Compound  Symmetry  System  Functional  Remark  Result  expt.
hexagonal Lu2ZnGa2O7 (lutetium zinc gallium oxide)  P6_3mc, no. 186  (11-20) slab  r²SCAN  -  surface energy 1.2 J/m²  -
tetragonal Al5GeP4 (130)  I-4, no. 82  -  GGA-PBEsol  -  ionization potential 4.9 eV  -
Heusler Ru2HfSn (331)  -  -  r²SCAN+rVV10  -  surface energy 2.8 J/m²  -
Li2Si4O9  Ccc2  -  HSE06  -  computed band gap 7.3 eV  -
Ti3PtAu2BN2  P-3m1  -  r²SCAN  -  net magnetic moment 0.0 μB per atom  -
tetragonal Sm2YAu3Sb4 (samarium yttrium gold antimonide)  I-42d, no. 122  -  r²SCAN  -  volume 25 Å³ per atom  -
tetragonal Li3Co4Al5 intermetallic  P4/mmm, no. 123  -  r²SCAN  -  volume 13 Å³ per atom  -
rhombohedral Pb2HfO4 (lead hafnium oxide)  R-3m, no. 166  (11-20) slab  r²SCAN+U  perhaps lowered by a distortion  surface energy 0.1 J/m²  -
Mg2PtO4  I-42d  -  HSE06  -  computed band gap 3.8 eV  -
rhombohedral Ca7SnGe8F48  R3, no. 146  -  r²SCAN  -  net magnetic moment 0.0 μB per atom  -
Hf2ZrTi2Os5Ir5Al5  C2  (301) surface  r²SCAN  may be polar  surface energy 2.9 J/m²  -
cubic Ba3Nb4O12 (barium niobium oxide)  Im-3m, no. 229  -  r²SCAN  -  density 6.09 g/cm³; energy above competing phases 11 meV/atom; cohesive energy 6.58 eV/atom; states at Fermi level 0.20 per eV per atom  -
tetragonal ordered GaSb0.2As0.8  I-4, no. 82  -  G0W0 from r²SCAN (with r²SCAN's spin-orbit coupling added)  -  computed least direct gap by G0W0 with spin-orbit coupling 1.07 eV; computed excess of the least direct gap over the band gap by G0W0 with spin-orbit coupling 0.00 eV  -
tetragonal Sr8SiTe5Br2  I4/mmm, no. 139  -  r²SCAN+rVV10  -  shear modulus 22 GPa; Young's modulus 54 GPa  -
rhombohedral NbMnCo3Si (niobium manganese cobalt silicide)  R3m, no. 160  (10-14) slab  r²SCAN  -  surface energy 2.7 J/m²  -
hexagonal Ca5Cu2Ga2As4S2  P6_3mc, no. 186  -  r²SCAN+rVV10  -  energy of the cheapest swap of two unlike atoms 1.63 eV  -
trigonal GeS2 (germanium disulfide)  P-3m1, no. 164  -  r²SCAN+rVV10  -  density 3.80 g/cm³; energy above competing phases 115 meV/atom; cohesive energy 3.69 eV/atom  GeS2 (orthorhombic, Fdd2): density = 2.94 g/cm³ (single crystal); GeS2 (phase not stated): cohesive energy = 3.63 eV per atom (heats of formation)
tetragonal YCuTh2O5S  P4/nmm, no. 129  -  r²SCAN  -  volume 15 Å³ per atom  -
monoclinic LaMoSbO6  P2_1/c, no. 14  -  r²SCAN  -  density 5.42 g/cm³; energy above competing phases 46 meV/atom; cohesive energy 5.68 eV/atom  -
tetragonal NaLiCaZrF8  I-4, no. 82  -  HSE06  -  computed band gap 8.6 eV  -
fergusonite yttrium niobate  -  -  r²SCAN  -  bulk modulus 150 GPa  -
Th5Ag2Sb  I4/mcm  (114) surface  r²SCAN+rVV10  -  surface energy 1.3 J/m²  -
rock-salt NbC  Fm-3m  -  r²SCAN  -  mean linear thermal expansion at 300 K in the full quasi-harmonic approximation by r2SCAN 7.0 10⁻⁶/K; share of the positive part of the expansion at 300 K that modes with a negative Grüneisen parameter cancel, by r2SCAN 0.00 %  linear thermal expansion coefficient = 6.84 10⁻⁶/K (face-centred cubic)
trigonal Sr14Ni7O27 (strontium nickel oxide)  P3, no. 143  -  r²SCAN  the magnetic order is undecided  net magnetic moment 0.0 μB per atom  -
tetragonal Gd4SiO4(AsO4)3  P-4m2, no. 115  -  r²SCAN  -  bulk modulus 135 GPa  -
tetragonal SrOsSi (strontium osmium silicide)  P4/nmm, no. 129  -  r²SCAN+rVV10  -  computed band gap 0.0 eV  -
W17FeSi36  P4/mmm  -  HSE06  -  computed band gap 0.0 eV  -
orthorhombic Y3NbO7 (yttrium niobium oxide)  C222_1, no. 20  -  r²SCAN  -  density 5.35 g/cm³; energy above competing phases 7 meV/atom; cohesive energy 7.16 eV/atom  -
rhombohedral NaCaBiWO6  R3, no. 146  -  r²SCAN  -  volume 14 Å³ per atom  -
trigonal Li2GaC3 (lithium gallium carbide)  P-3m1, no. 164  -  r²SCAN+rVV10  -  formation energy -0.1 eV per atom  -
Tm2YSiO5N  Cmc21  -  r²SCAN  -  density 7.27 g/cm³; energy above competing phases 39 meV/atom  -
cubic Fe3Ni4Sb4 (iron nickel antimonide)  P-43m, no. 215  -  r²SCAN  -  largest atomic moment 3.28 μB; magnetisation 0.71 T; size of the spin polarisation at Fermi level 24 %; lead of parallel spins over the best other order 31 meV per magnetic atom  -